Computed values

the (10-11)[1-210] symmetric tilt grain boundary in hcp Zr
functional: r²SCAN
minimum Zr–Zr separation: 3.00 Å